DFT results

an O vacancy with added NH near the interface of GeO2 on Ge(001) (0.4 Å into the amorphous GeO2 from interface 1) was studied in HISS (remark: one site in one model; not checked against measurements), where its passivation reaction energy (negative if exothermic) exchanging atoms with N2 molecules and H2 molecules (Fermi level at mid-gap of Ge) equals -1.53 eV and its passivation reaction energy (negative if exothermic) from NH3, releasing H2 (Fermi level at mid-gap of Ge) equals -0.30 eV.